Simulation summary

Compound, Symmetry, Theory, CBM effective mass [mₑ]
CsCaSbCl6, P312, DFT (PBEsol), 1.21